Computed values

HSE06 hybrid DFT gives Cd2 S1 Se3 Sn1 [No. 8] a shortest Cd nearest-neighbour distance of 2.563 Å and a maximum first-shell bond length around cadmium of 2.673 Å.
HSE06 hybrid DFT predicts that Cd2 Pb4 Se3 Te3 [No. 8] has a shortest Cd nearest-neighbour distance of 2.833 Å and a maximum first-shell bond length around cadmium of 3.176 Å.
HSE06 hybrid DFT predicts that Cd4 Hg2 Se1 Te5 [No. 8] has a shortest Cd nearest-neighbour distance of 2.675 Å and a maximum first-shell bond length around cadmium of 2.871 Å.
r2SCAN meta-GGA predicts that Ca2 Cd3 Cu2 [No. 12] has a shortest Cd nearest-neighbour distance of 2.680 Å and a maximum first-shell bond length around cadmium of 3.415 Å.
HSE06 hybrid DFT gives Cd2 Cs2 Cu2 S1 Se3 [No. 8] a shortest Cd nearest-neighbour distance of 2.589 Å and a maximum first-shell bond length around cadmium of 2.702 Å.